- RbWO₃(211) [Pm3̄m]: PBEsol surface energy 0.92 J/m2
- TiVSb4 [P2/m], (10-1) surface: r2SCAN work function 4.71 eV
- Cr₈PaTiSn₇As₇O₄₈ [P1]: r2SCAN+U (remark: the magnetic order is undecided) magnetic moment 0.00 μB/atom
- BaCaSi [P-62m]: r2SCAN+rVV10 theoretical band gap 0.00 eV
- MoNiPd(102) [Pmmn], spin polarization neglected: r2SCAN surface energy 2.19 J/m2
- KAuO [I4/mmm]: r2SCAN bulk modulus 35 GPa
- CuMg₂₃Cd₇InO₃₂(010) [Cm]: r2SCAN surface energy 1.30 J/m2
- monoclinic TiO [C2/m]: r2SCAN+U largest atomic moment 0.74 μB, magnetisation 0.00 T
- Cs₂WO₄(001) [C2]: r2SCAN+rVV10 surface energy 0.39 J/m2
- Mn₃FeNiBi₂ [Ima2]: r2SCAN bulk modulus 65 GPa
- Ta₃ZnN [Cmcm]: HSE06 theoretical band gap 0.00 eV
- Ni3Zn2Ge4 [P-3m1], (0001) surface, no spin: r2SCAN surface energy 0.81 J/m2
- HgZr₄N₃ [R3m]: r2SCAN theoretical band gap 0.00 eV
- ScSeS [P21/c]: r2SCAN density 4.53 g/cm³, energy above competing phases 221 meV/atom, cohesive energy 4.72 eV/atom
- AlSe₂ [P3̄m1]: r2SCAN+rVV10 volume 20.8 Å³/atom
- Nb₃Sb₂Te₅ [I4̄3m]: HSE06 theoretical band gap 1.26 eV